First-principles data

| Crystal | System | Method | Remark | C_Q(¹⁷O) [MHz] |
|---|---|---|---|---|
| amorphous In-Ga oxide (In:Ga = 1:1) | O atom (bonded to 3 In and 1 Ga at 1.88 to 2.36 Å) (the lower in coupling of 2 such), defect-free, quenched sample 7 | LAK on r2SCAN geometries | such values missed their lab check; a learned potential made the glass | -2.21 |